Computed values

When Ca₄TiO₅ (C2/m, #12) is calculated with r2SCAN+U, the largest local moment is 1.32 Bohr magnetons, the μ_0M is 0.00 T and the magnetic energy difference ΔE = E_other − E_FM (lowest-energy other order) is -26 meV per magnetic atom.
We ran DFT-r2SCAN on ScCr2N2 (R-3m) and found that its largest local moment is 2.35 Bohr magnetons, its μ_0M is 0.00 T, its absolute DOS spin polarization at E_F is 0.00 % and its magnetic energy difference ΔE = E_other − E_FM (lowest-energy other order) is -293 meV per magnetic atom.
When Ag2Cu2O2(SeO3) (P21/m) is calculated with r2SCAN+rVV10, the largest local moment is 0.54 Bohr magnetons, the μ_0M is 0.00 T and the magnetic energy difference ΔE = E_other − E_FM (lowest-energy other order) is -117 meV per magnetic atom.
When CdMnGeO₄ (P4₁22, #91) is calculated with r2SCAN+U+rVV10, the largest local moment is 4.21 Bohr magnetons, the μ_0M is 0.00 T and the magnetic energy difference ΔE = E_other − E_FM (lowest-energy other order) is -12 meV per magnetic atom.